[r²SCAN+rVV10] amorphous SiO₂ film surface with an areal OH density of 4.1/nm², reaction O-H* + Ru(dmbd)(CO)3 → O-Ru(CO)3(dmbd·H)* (Ru(dmbd)(CO)3 = tricarbonyl(2,3-dimethylbutadiene)ruthenium) at a full inhibitor layer of acetic acid (bound by AcOH + OH* → C2H3O2* + H2O; 3.4 per nm²), less one molecule per cell,, 1.45 nm² cell (remark: not checked against measurements; one patch of a glass that a learned potential made; the slab has a lower form): ΔETS (vs. separated reactants) = 0.71 eV, activation energy from the adsorbed state = 1.44 eV, reaction energy from the separated reactants to the adsorbed products = -0.41 eV